| Compound | Symmetry | System | Theory | Remark | EC − ED for Al (HSE06) [eV] | Ionisation energy of the defect's deepest level with respect to the nearer band edge (HSE06) [eV] |
|---|---|---|---|---|---|---|
| Zn4Ga6O12S | I-43m | Al on Zn's site | a hydrogen-like model (on r2SCAN's band mass) | a hydrogen-like estimate | 0.07 | 0.07 |
| CdZn2F6 | P42/mnm, #136 | Zn-site Al (AlZn) | a hydrogen-like model (on r2SCAN's band mass) | a hydrogen-like estimate | 0.11 | 0.11 |